{"formula": "wurtzite GaN(0001) film sandwiched between Ta-terminated TaN(111) electrodes under short-circuit conditions", "case": "8 cation planes thick, rock-salt TaN strained to fit the film, single domain, planes counted from the interface that the polarization points away from", "xc": "r2SCAN+rVV10", "remark": "not checked against measurements; an interface reacted", "average cation Bader charge in cation layer 1 [e]": 1.61, "average cation Bader charge in cation layer 2 [e]": 1.61, "average cation Bader charge in cation layer 3 [e]": 1.62, "average cation Bader charge in cation layer 4 [e]": 1.62, "average cation Bader charge in cation layer 5 [e]": 1.62, "average cation Bader charge in cation layer 6 [e]": 1.62}
{"formula": "shorted MIM capacitor with a wurtzite GaN(0001) dielectric and Cr(110) electrodes", "case": "8 cation planes thick, bcc Cr strained to fit the film, single domain, planes counted from the interface that the polarization points away from", "xc": "r2SCAN+rVV10", "remark": "not checked against measurements; an interface reacted", "average cation Bader charge in cation layer 1 [e]": 1.21, "average cation Bader charge in cation layer 2 [e]": 1.62, "average cation Bader charge in cation layer 3 [e]": 1.62, "average cation Bader charge in cation layer 4 [e]": 1.62, "average cation Bader charge in cation layer 5 [e]": 1.62, "average cation Bader charge in cation layer 6 [e]": 1.62}
{"formula": "a shorted capacitor of wurtzite Al0.67Sc0.33N (0001) between Cu(111) electrodes", "case": "8 cation planes thick, ordered alloy with zigzag chains of the rarer cation, fcc Cu strained to fit the film, abrupt single-domain model, planes counted from the interface that the polarization points away from", "xc": "r2SCAN+rVV10", "remark": "not checked against measurements", "average cation Bader charge in cation layer 1 [e]": 2.22, "average cation Bader charge in cation layer 2 [e]": 2.24, "average cation Bader charge in cation layer 3 [e]": 2.24, "average cation Bader charge in cation layer 4 [e]": 2.24, "average cation Bader charge in cation layer 5 [e]": 2.24, "average cation Bader charge in cation layer 6 [e]": 2.24}
{"formula": "short-circuited thin-film capacitor of (001)-oriented P4mm BaTiO₃ contacted by the SrO planes of two SrMoO₃(001) electrodes", "case": "17 cation planes thick, ending in TiO2, cubic perovskite SrMoO3 strained to fit the film, abrupt single-domain model, planes counted from the interface that the polarization points away from", "xc": "r2SCAN+rVV10", "remark": "not checked against measurements", "average cation Bader charge in cation layer 1 [e]": 2.29, "average cation Bader charge in cation layer 2 [e]": 1.56, "average cation Bader charge in cation layer 3 [e]": 2.30, "average cation Bader charge in cation layer 4 [e]": 1.56, "average cation Bader charge in cation layer 5 [e]": 2.30, "average cation Bader charge in cation layer 6 [e]": 1.56}
{"formula": "ferroelectric t-BaTiO₃(001) (P4mm) between (001)-oriented platinum plates with no voltage across them", "case": "17 cation planes thick, ending in TiO2, at -2% biaxial strain, fcc Pt strained to fit the film, abrupt single-domain model, planes counted from the interface that the polarization points away from", "xc": "r2SCAN+rVV10", "remark": "not checked against measurements", "average cation Bader charge in cation layer 1 [e]": 2.19, "average cation Bader charge in cation layer 2 [e]": 1.57, "average cation Bader charge in cation layer 3 [e]": 2.28, "average cation Bader charge in cation layer 4 [e]": 1.56, "average cation Bader charge in cation layer 5 [e]": 2.28, "average cation Bader charge in cation layer 6 [e]": 1.56}
{"formula": "FE Hf₀.₅Zr₀.₅O₂(111) (Pca2_1) between (111)-oriented platinum plates with no voltage across them", "case": "6 cation planes thick, ordered alloy, fcc Pt strained to fit the film, abrupt single-domain model, polarization counted from cubic fluorite, polarized from bottom to top, with one O vacancy in the outermost layer at the bottom interface, one per 45 Å², neutral cell, planes counted from the interface that the polarization points away from", "xc": "r2SCAN+rVV10", "remark": "not checked against measurements; an electrode reconstructed", "average cation Bader charge in cation layer 1 [e]": 2.58, "average cation Bader charge in cation layer 2 [e]": 2.67, "average cation Bader charge in cation layer 3 [e]": 2.67, "average cation Bader charge in cation layer 4 [e]": 2.67, "average cation Bader charge in cation layer 5 [e]": 2.67, "average cation Bader charge in cation layer 6 [e]": 2.58}
{"formula": "t-KNbO₃(001) (space group P4mm) between Ir-terminated IrAl(001) electrodes in short circuit", "case": "17 cation planes thick, ending in KO, CsCl-type IrAl strained to fit the film, abrupt single-domain model, planes counted from the interface that the polarization points away from", "xc": "r2SCAN+rVV10", "remark": "not checked against measurements; the electrode is strained by up to 6.1%", "average cation Bader charge in cation layer 1 [e]": 0.78, "average cation Bader charge in cation layer 2 [e]": 2.83, "average cation Bader charge in cation layer 3 [e]": 0.83, "average cation Bader charge in cation layer 4 [e]": 2.86, "average cation Bader charge in cation layer 5 [e]": 0.83, "average cation Bader charge in cation layer 6 [e]": 2.86}
{"formula": "a shorted capacitor of polar (Pca21) ZrO2 (001) between Ir(111) electrodes", "case": "8 cation planes thick, fcc Ir strained to fit the film, abrupt single-domain model, polarization counted from cubic fluorite, planes counted from the interface that the polarization points away from", "xc": "r2SCAN+rVV10", "remark": "not checked against measurements; the electrode is strained by up to 6.2%", "average cation Bader charge in cation layer 1 [e]": 2.61, "average cation Bader charge in cation layer 2 [e]": 2.68, "average cation Bader charge in cation layer 3 [e]": 2.68, "average cation Bader charge in cation layer 4 [e]": 2.68, "average cation Bader charge in cation layer 5 [e]": 2.68, "average cation Bader charge in cation layer 6 [e]": 2.68}
{"formula": "a shorted capacitor of wurtzite Ga0.67Sc0.33N (0001) between N-ended MoN(0001) electrodes", "case": "8 cation planes thick, ordered alloy with zigzag chains of the rarer cation, NiAs-type MoN strained to fit the film, abrupt single-domain model, planes counted from the interface that the polarization points away from", "xc": "r2SCAN+rVV10", "remark": "not checked against measurements; an electrode reconstructed", "average cation Bader charge in cation layer 1 [e]": 1.72, "average cation Bader charge in cation layer 2 [e]": 1.71, "average cation Bader charge in cation layer 3 [e]": 1.70, "average cation Bader charge in cation layer 4 [e]": 1.70, "average cation Bader charge in cation layer 5 [e]": 1.69, "average cation Bader charge in cation layer 6 [e]": 1.70}
{"formula": "wurtzite Al₀.₆₇Sc₀.₃₃N(0001) film sandwiched between Si-terminated CoSi₂(111) electrodes under short-circuit conditions", "case": "8 cation planes thick, ordered alloy with zigzag chains of the rarer cation, fluorite-type CoSi2 strained to fit the film, abrupt single-domain model, planes counted from the interface that the polarization points away from", "xc": "r2SCAN+rVV10", "remark": "not checked against measurements; an electrode reconstructed", "average cation Bader charge in cation layer 1 [e]": 2.21, "average cation Bader charge in cation layer 2 [e]": 2.23, "average cation Bader charge in cation layer 3 [e]": 2.23, "average cation Bader charge in cation layer 4 [e]": 2.23, "average cation Bader charge in cation layer 5 [e]": 2.23, "average cation Bader charge in cation layer 6 [e]": 2.23}
{"formula": "polar Pca2_1 Hf₀.₅Zr₀.₅O₂(111) slab between the (0001) faces of two ruthenium electrodes shorted together", "case": "6 cation planes thick, ordered alloy, hcp Ru strained to fit the film, abrupt single-domain model, polarization counted from cubic fluorite, with La in place of all the outermost cations and 1/2 O removed for each outermost cation at its top interface, polarized toward the top interface, planes counted from the interface that the polarization points away from", "xc": "r2SCAN+rVV10", "remark": "not checked against measurements", "average cation Bader charge in cation layer 1 [e]": 2.57, "average cation Bader charge in cation layer 2 [e]": 2.67, "average cation Bader charge in cation layer 3 [e]": 2.67, "average cation Bader charge in cation layer 4 [e]": 2.67, "average cation Bader charge in cation layer 5 [e]": 2.67, "average cation Bader charge in cation layer 6 [e]": 1.94}
{"formula": "ferroelectric t-PbTiO₃(001) (P4mm) between (001)-oriented platinum plates with no voltage across them", "case": "9 cation planes thick, ending in PbO, fcc Pt strained to fit the film, abrupt single-domain model, planes counted from the interface that the polarization points away from", "xc": "r2SCAN+rVV10", "remark": "not checked against measurements", "average cation Bader charge in cation layer 1 [e]": 1.42, "average cation Bader charge in cation layer 2 [e]": 2.29, "average cation Bader charge in cation layer 3 [e]": 1.43, "average cation Bader charge in cation layer 4 [e]": 2.29, "average cation Bader charge in cation layer 5 [e]": 1.43, "average cation Bader charge in cation layer 6 [e]": 2.29}
{"formula": "t-PbTiO₃(001) (space group P4mm) between Rh-terminated RhAl(001) electrodes in short circuit", "case": "17 cation planes thick, ending in PbO, CsCl-type RhAl strained to fit the film, abrupt single-domain model, planes counted from the interface that the polarization points away from", "xc": "r2SCAN+rVV10", "remark": "not checked against measurements; the electrode is strained by up to 7.8%", "average cation Bader charge in cation layer 1 [e]": 1.38, "average cation Bader charge in cation layer 2 [e]": 2.29, "average cation Bader charge in cation layer 3 [e]": 1.43, "average cation Bader charge in cation layer 4 [e]": 2.29, "average cation Bader charge in cation layer 5 [e]": 1.43, "average cation Bader charge in cation layer 6 [e]": 2.29}
{"formula": "polar Pca2_1 HfO₂(001) slab between the (110) faces of two molybdenum electrodes shorted together", "case": "4 cation planes thick, bcc Mo strained to fit the film, abrupt single-domain model, polarization counted from cubic fluorite, planes counted from the interface that the polarization points away from", "xc": "r2SCAN+rVV10", "remark": "not checked against measurements", "average cation Bader charge in cation layer 1 [e]": 2.45, "average cation Bader charge in cation layer 2 [e]": 2.66, "average cation Bader charge in cation layer 3 [e]": 2.65, "average cation Bader charge in cation layer 4 [e]": 2.28}
{"formula": "MFM capacitor at V = 0 (film: Pca21 HfO₂ (111), both electrodes: WN (0001) with W termination)", "case": "6 cation planes thick, NiAs-type WN strained to fit the film, abrupt single-domain model, polarization counted from cubic fluorite, planes counted from the interface that the polarization points away from", "xc": "r2SCAN+rVV10", "remark": "not checked against measurements; the electrode is strained by up to 5.0%", "average cation Bader charge in cation layer 1 [e]": 2.52, "average cation Bader charge in cation layer 2 [e]": 2.65, "average cation Bader charge in cation layer 3 [e]": 2.66, "average cation Bader charge in cation layer 4 [e]": 2.66, "average cation Bader charge in cation layer 5 [e]": 2.66, "average cation Bader charge in cation layer 6 [e]": 2.41}
{"formula": "a shorted capacitor of wurtzite AlN (0001) between Pt(111) electrodes", "case": "12 cation planes thick, fcc Pt strained to fit the film, abrupt single-domain model, planes counted from the interface that the polarization points away from", "xc": "r2SCAN+rVV10", "remark": "not checked against measurements; an electrode reconstructed", "average cation Bader charge in cation layer 1 [e]": 2.40, "average cation Bader charge in cation layer 2 [e]": 2.40, "average cation Bader charge in cation layer 3 [e]": 2.40, "average cation Bader charge in cation layer 4 [e]": 2.40, "average cation Bader charge in cation layer 5 [e]": 2.40, "average cation Bader charge in cation layer 6 [e]": 2.40}